Q: What does r2SCAN give for Au₈Ga₃ (Cmmm)?
A: The mean interband ε2 from 800 to 2500 nm is 48.

Q: What does r2SCAN give for Pd₅Sn (C2/m)?
A: The mean interband ε2 from 800 to 2500 nm is 46.

Task: estimate the r2SCAN result for Hf₆Si₂B (P6̄2m).
Answer: mean interband ε2 from 800 to 2500 nm 24

Task: estimate the r2SCAN result for NbMoPt14 (P4/mmm).
Answer: mean interband ε2 from 800 to 2500 nm 82